Computed values

Task: estimate the DD-PBE0 on HSE06 geometries result for Ca on Ga's site next to Mn on Ga's site in wurtzite GaN (P63mc) (charge +1, spin 1, about Cs symmetry, nucleus: Ca with 4 N at 2.21 to 2.29 Å, part of the defect, 3.18 Å from the atom with the most spin).
Answer: eQV_zz/h for ⁴³Ca -2.15 MHz and spin density integrated over the atom's Voronoi cell 0.004 electrons